Calculated properties

According to r²SCAN, AcCo2Si2 (I4/mmm) (remark: the magnetic order is undecided) has a largest atomic moment of 0.73 μB and a lead of parallel spins over the best other order of -3 meV per magnetic atom.

According to r2SCAN+U, V<sub>2</sub>GaO<sub>5</sub> (P-1) has a largest atomic moment of 1.51 μB, a magnetisation of 0.00 T and a lead of parallel spins over the best other order of -6 meV per magnetic atom.

At the r2SCAN+U level, VMnF<sub>4</sub> (Cmmm) shows a largest atomic moment of 4.27 μB, a magnetisation of 0.30 T and a lead of parallel spins over the best other order of -9 meV per magnetic atom.

At the r²SCAN level, Mo<sub>2</sub>VN<sub>4</sub> (Pnnm) shows a largest atomic moment of 0.75 μB, a magnetisation of 0.00 T, a size of the spin polarisation at Fermi level of 0.00 % and a lead of parallel spins over the best other order of -71 meV per magnetic atom.

At the r²SCAN level, NiMn<sub>3</sub>C (Pm-3m) shows a largest atomic moment of 2.93 μB, a magnetisation of 0.00 T, a size of the spin polarisation at Fermi level of 0.00 % and a lead of parallel spins over the best other order of -28 meV per magnetic atom.

According to r²SCAN, AuNi<sub>2</sub> (P-3) (remark: the magnetic order is undecided) has a largest atomic moment of 0.85 μB, a magnetisation of 0.45 T, a size of the spin polarisation at Fermi level of 66 % and a lead of parallel spins over the best other order of 0.0 meV per magnetic atom.

According to r²SCAN, Cu2RhO2F (P63/mmc) has a largest atomic moment of 0.25 μB, a magnetisation of 0.01 T, a size of the spin polarisation at Fermi level of 27 % and a lead of parallel spins over the best other order of 6 meV per magnetic atom.

As measured, CoCO3 (R-3c) has a saturation magnetisation of 0.0603 T (in the basal plane, spontaneous weak ferromagnetic moment of canted antiferromagnet, not sublattice saturation). According to r²SCAN, spherocobaltite (cobalt carbonate) has a largest atomic moment of 2.59 μB, a magnetisation of 0.00 T and a lead of parallel spins over the best other order of -10 meV per magnetic atom.

At the r2SCAN+rVV10 level, TiCoZnSb2 (I4/mmm) shows a largest atomic moment of 1.62 μB, a magnetisation of 0.00 T, a size of the spin polarisation at Fermi level of 0.00 % and a lead of parallel spins over the best other order of -43 meV per magnetic atom.

At the r²SCAN level, SnFe<sub>9</sub> (P-1) shows a largest atomic moment of 2.82 μB, a magnetisation of 2.18 T, a size of the spin polarisation at Fermi level of 45 % and a lead of parallel spins over the best other order of 83 meV per magnetic atom.

At the r²SCAN level, Pt<sub>2</sub>Co<sub>4</sub>Ba (P-3) (remark: the magnetic order is undecided) shows a largest atomic moment of 2.03 μB, a magnetisation of 0.71 T, a size of the spin polarisation at Fermi level of 62 % and a lead of parallel spins over the best other order of 0.0 meV per magnetic atom.

At the r2SCAN+U level, InPtFeO<sub>5</sub> (Cm) shows a largest atomic moment of 3.99 μB and a lead of parallel spins over the best other order of -98 meV per magnetic atom.

According to r²SCAN, LaCmAu<sub>2</sub> (C2/m) has a largest atomic moment of 6.92 μB, a magnetisation of 0.00 T, a size of the spin polarisation at Fermi level of 0.00 % and a lead of parallel spins over the best other order of -26 meV per magnetic atom.

According to r2SCAN+U, TlWO3 (I41/a) has a largest atomic moment of 0.43 μB, a magnetisation of 0.14 T, a size of the spin polarisation at Fermi level of 71 % and a lead of parallel spins over the best other order of 23 meV per magnetic atom.

At the r2SCAN+rVV10 level, Fe<sub>2</sub>Mn<sub>2</sub>Cd<sub>3</sub>Li<sub>5</sub>Rb<sub>7</sub>Se<sub>14</sub> (C2) shows a largest atomic moment of 4.16 μB, a magnetisation of 0.00 T and a lead of parallel spins over the best other order of -260 meV per magnetic atom.

At the r2SCAN+rVV10 level, AgMn2AlTe4 (I-42m) shows a largest atomic moment of 4.32 μB, a magnetisation of 0.00 T and a lead of parallel spins over the best other order of -68 meV per magnetic atom.

At the r2SCAN+U level, ZnCu<sub>7</sub>O<sub>6</sub> (C2/m) shows a largest atomic moment of 0.65 μB, a magnetisation of 0.00 T and a lead of parallel spins over the best other order of -9.7 meV per magnetic atom.

At the r²SCAN level, ZrGa<sub>2</sub>AgO<sub>6</sub> (P2/m) shows a largest atomic moment of 0.38 μB, a magnetisation of 0.00 T and a lead of parallel spins over the best other order of -47 meV per magnetic atom.

According to r²SCAN, Pt<sub>3</sub>Ni<sub>4</sub> (R3) has a largest atomic moment of 0.93 μB, a magnetisation of 0.58 T, a size of the spin polarisation at Fermi level of 74 % and a lead of parallel spins over the best other order of 68 meV per magnetic atom.

At the r2SCAN+U level, monoclinic lithium iron silicate (P2<sub>1</sub>/c) shows a largest atomic moment of 3.33 μB, a magnetisation of 0.00 T and a lead of parallel spins over the best other order of -5 meV per magnetic atom.

According to r2SCAN+U, Ni<sub>3</sub>HgXeO<sub>8</sub> (R-3m) has a largest atomic moment of 1.68 μB, a magnetisation of 0.00 T and a lead of parallel spins over the best other order of -3 meV per magnetic atom.

At the r2SCAN+U level, TiGd<sub>3</sub>O<sub>6</sub> (P1) (remark: the magnetic order is undecided) shows a largest atomic moment of 6.87 μB, a magnetisation of 0.58 T and a lead of parallel spins over the best other order of -8.7 meV per magnetic atom.

At the r²SCAN level, ZnCu<sub>2</sub>V (Pmma) shows a largest atomic moment of 1.79 μB, a magnetisation of 0.00 T, a size of the spin polarisation at Fermi level of 0.00 % and a lead of parallel spins over the best other order of -190 meV per magnetic atom.

According to r²SCAN, La3Mn2PN4 (P4/mmm) has a largest atomic moment of 2.88 μB, a magnetisation of 0.00 T, a size of the spin polarisation at Fermi level of 0.00 % and a lead of parallel spins over the best other order of -319 meV per magnetic atom.

At the r²SCAN level, AgNbLa<sub>2</sub> (P-1) (remark: the magnetic order is undecided) shows a largest atomic moment of 0.30 μB, a magnetisation of 0.12 T, a size of the spin polarisation at Fermi level of 12 % and a lead of parallel spins over the best other order of 0.0 meV per magnetic atom.

According to r²SCAN, Bi<sub>2</sub>Ti<sub>3</sub>Li<sub>2</sub>Te<sub>2</sub> (P-3m1) has a largest atomic moment of 1.32 μB, a magnetisation of 0.00 T and a size of the spin polarisation at Fermi level of 0.00 %.

According to r²SCAN, Hg<sub>4</sub>Pd<sub>5</sub>Ni (P4/m) (remark: the magnetic order is undecided) has a largest atomic moment of 0.93 μB, a magnetisation of 0.07 T, a size of the spin polarisation at Fermi level of 38 % and a lead of parallel spins over the best other order of 0.0 meV per magnetic atom.

According to r2SCAN+rVV10, Mn7As3 (I4/mmm) has a largest atomic moment of 3.93 μB, a magnetisation of 0.00 T, a size of the spin polarisation at Fermi level of 0.00 % and a lead of parallel spins over the best other order of -134 meV per magnetic atom.

At the r²SCAN level, Zr<sub>3</sub>MnN<sub>5</sub> (P6<sub>3</sub>/mmc) shows a largest atomic moment of 2.94 μB, a magnetisation of 0.00 T, a size of the spin polarisation at Fermi level of 0.00 % and a lead of parallel spins over the best other order of -79 meV per magnetic atom.

According to r²SCAN, Ni2Cu (Immm) has a largest atomic moment of 0.67 μB, a magnetisation of 0.45 T, a size of the spin polarisation at Fermi level of 74 % and a lead of parallel spins over the best other order of 24 meV per magnetic atom.

According to r²SCAN, Co<sub>4</sub>Cr<sub>2</sub>P<sub>3</sub> (Pm) has a largest atomic moment of 2.67 μB, a magnetisation of 0.00 T, a size of the spin polarisation at Fermi level of 0.00 % and a lead of parallel spins over the best other order of -9 meV per magnetic atom.

According to r²SCAN, AuMgCuO<sub>2</sub> (P4/mmm) has a largest atomic moment of 0.28 μB, a magnetisation of 0.00 T, a size of the spin polarisation at Fermi level of 0.00 % and a lead of parallel spins over the best other order of -12 meV per magnetic atom.